First-principles data

Crystal  Space group  Case  Functional  Remark  Surface energy [J m⁻²]
(100) TaPt₂Ni surface  Pmmn  thickness t = 8.8 Å  HSE  doubtful: it includes the strain energy of another functional's geometry  2.22
(001) AlNbO₄ surface  P2/c  thickness t = 4.9 Å  GGA-PBEsol  -  1.27
(001) VMo₄ surface  C2/m  thickness t = 10.7 Å  r²SCAN  -  3.35
RuCo4Ni  Amm2  (010) surface, 6.3 Å film  GGA-PBEsol  -  3.03
(101̄0) Sc₃NiGa₃Ge₂ surface  P6̄2m  thickness t = 11.4 Å  GGA-PBEsol  -  1.15
(112̄0) KInO₂ surface  P6₃/mmc  thickness t = 5.0 Å  r²SCAN  -  1.00
Y4SeS2  R-3m  (10-11) surface, 10.0 Å film  r²SCAN  -  1.10
(110) TaRh₄Al₅ surface  P4/mmm  thickness t = 4.2 Å  optB88-vdW  doubtful: it includes the strain energy of another functional's geometry  1.95